formula  symmetry  system  functional  result
(110) Au1 Mo1 Ti2 surface  P4/mmm  6.8 Å thick layer  r2SCAN+SOC  density of states N(E) averaged over approximately EF ± 0.2 eV 0.896 states/eV per atom
Fe2 Mo1 V5  I4/mmm  Cr_Mo, 1 of 4 replaced  DFT (r2SCAN)  lattice constant a 5.842 Å; c-axis lattice parameter 5.824 Å; average distance from the dopant site to its 8 nearest neighbors 2.492 Å; change in cell volume per atom -1.191 %